At the MACE-MPA-0 (machine-learned potential) level, Mg7Sn in P-6m2 shows a volume of 23.0 Å³ per atom.